Simulation summary

At the OFR2 level, a Sb atom occupying a Sn lattice site in Ba2Sr3Ga5Sn (space group P-6m2, #187) (1 in 4) (remark: doubtful: it includes the strain energy of another functional's geometry) shows a substitution energy of -0.81 eV.

At the DFT (PBEsol) level, the (110) face of Fe4PdNi5 (space group Pmmm, #47) (8.2 Å film) shows a magnetic moment of 1.47 μB/atom.

According to BEEF-vdW, BaRh3Zn2 (space group P6/mmm, #191) has a volume of 19.0 Å³/atom.

According to DFT (PBEsol), Co8Fe4Si3Ge (space group Pm-3m, #221) has a volume of 10.8 Å³/atom.

According to PET-OMat-S (machine-learned potential), BeAg2SnS4 (space group I-42m, #121) (remark: without LO-TO splitting) has a highest zone-center phonon of 523 cm-1.

According to DFT-LDA, Y6AsSb5 (space group C2/m) has a density of states within about 0.4 eV of the Fermi level of 0.155 states/eV per atom.

According to PET-OMAD-S (machine-learned potential), a neutral Ag antisite on the Ge site in AgCuHgGeSe4 (space group I-4, #82) (32-atom cell, from the pure elements) has a formation energy of 1.74 eV.

At the HSE06+D3 level, a nanosheet of GaAlSeS (space group P3m1, #156) (1 layer) shows a cleavage energy of 0.20 J/m2.